crystal & symmetry & system & method & result \\
\hline
Al3Pt4Ti & P4/mmm, #123 & - & PET-OMat-S (machine-learned potential) & incompressibility 182 GPa \\
PtMnLaGe2 & I-4m2, #119 & -2% biaxial strain in the (001) plane & r2SCAN+SOC & density of states within about 0.4 eV of the Fermi energy 0.409 states/eV per atom; maximum local spin moment 3.813 Bohr magnetons; max. abs. orbital moment on a single atom 0.024 Bohr magnetons \\